amorphous indium-zinc oxide (1:1 In:Zn), Zn atom (bonded to 4 O; 2.67 Å from the defect) at interstitial H (charge -1; as a hydroxyl; nearest metals In at 2.6 Å, In at 2.6 Å, Zn at 2.7 Å, In at 2.7 Å and In at 2.9 Å); DFT (r2SCAN) (remark: not checked against measurements; a learned potential made the glass; it may ionize in a larger cell; metals trap two of the electrons, and in HSE06 such forms are almost never as stable as charge +1; without the cell's charged background, about 0.2 eV higher per unit of positive charge; with the core hole its sign may differ); Zn 1s BE shift (initial state only) vs. mean Zn BE of the defect-free film: 0.15 eV; initial-state ΔBE(Zn 1s) vs. the same atom without the defect: 0.06 eV